hafnium selenide (HfSe$_{2}$), 2D slab by HSE03 => calculated band gap 1.2 eV
MgAl3 in Cmmm, -3% biaxial strain in the (001) plane by MEAM (force field) => volume 18 Å³/atom
Li2NbBiO6 in R3, R3 order with 23% unlike pairs by PBE => calculated band gap 0.0 eV
Ga2PAs in P-4m2 by PBE+D4 => bulk modulus 78 GPa